Q: What does r2SCAN meta-GGA give for migration of the Mo interstitial in Ta2AlC (space group P63/mmc)?
A: The μ(Mo) in the lowest-energy state is 0 Bohr magnetons, the defect relaxation volume in the ground state is 14.9 Å^3, the shortest Mo–Al interatomic distance in the most stable configuration is 2.36 angstrom and the shortest Mo–Ta interatomic distance in the most stable configuration is 2.66 angstrom.